Computed values

- ZrGe (zirconium monogermanide) (space group Cmcm), neutral interstitial C (C_i), 24-atom cell, Zr-rich: r²SCAN E_f 1.9 eV
- Ag3SnSe4 (space group Fmm2): r²SCAN calculated band gap 0.0 eV